palmierite-type Ba3Nb2O8 by GGA-PBEsol => formation energy -3.01 eV/atom
Ba3CaS4 (P4/mmm) by r²SCAN (remark: doubtful) => hole mass (harmonic mean over directions) 0.631 m_e
In3AlB8 (P6/mmm) by SG4 => calculated band gap 0.00 eV
Pb2CdSeO6 (Fm-3m) by vdW-DF-cx => volume 13.4 Å³/atom
MgCdSSe (R3m), +1.5% uniaxial strain along [0001] by HSE => mean transverse strain -0.424 %
NpBr4 (I41/amd), +1.5% biaxial strain in the (100) plane by GGA-PBEsol => volume 30.5 Å³/atom
Ta2Si5C7 (R3m) by GGA-PBEsol => formation energy -0.04 eV/atom
Pb4SnSe5 (R-3m), at 3 GPa by PET-OMAD-S (machine-learned potential) => volume 26.5 Å³/atom